Calculated properties

PbSe2 in I4/mcm, V substituting for Pb, 6.25% V by r2SCAN => a 6.452 angstrom, c 7.745 angstrom, mean distance between the dopant and its 8 nearest neighbours 2.792 angstrom, ΔV_atom/V_atom -1.508 %
MnB2 in P6/mmm by PBEsol => a 2.987 angstrom, c 2.882 angstrom [observed: a = 3.009, c = 3.037 Å (hexagonal)]
Yb2Pd2In in P4/mbm by r2SCAN => a 7.496 angstrom, c 3.873 angstrom
Rb2NiS2 in Immm by r2SCAN => a 3.450 angstrom, unit cell dimension b 7.307 angstrom, c 9.864 angstrom, density 3.923 g/cm3, mean nearest-neighbor separation 2.697 angstrom, smallest interatomic separation 2.252 angstrom
cubic Cd1 F6 Ni1 Rb2 in Fm-3m by PBEsol (remark: not the ground state) => a 8.441 angstrom
Zn3Se2Te in I-4m2 by HSE06 => a 4.144 angstrom, c 17.50 angstrom, density 5.324 g/cm3, mean nearest-neighbor separation 2.513 angstrom, smallest interatomic separation 2.490 angstrom
monoclinic S1 Se3 Sr4 in P2/c by r2SCAN => a 7.615 angstrom, unit cell dimension b 8.794 angstrom, c 7.613 angstrom
rock salt GaN in Fm-3m, Ge_Ga defect, site fraction 1/27 by r2SCAN => a 4.227 angstrom, mean distance between the dopant and its 6 nearest neighbours 2.058 angstrom, ΔV_atom/V_atom 0.692 %